Computed values

a single Cu adatom on Pt(111) with a quarter monolayer of O by r2SCAN+rVV10 (remark: not checked against measurements; the program warned about an electronic state; the added element's arrangement is assumed) => hopping diffusion barrier in the easiest direction 0.246 eV
single Mn atom adsorbed on the Ru(0001) surface at a biaxial tensile strain of 3% by PBEsol (remark: not checked against measurements) => hopping diffusion barrier in the easiest direction 0.263 eV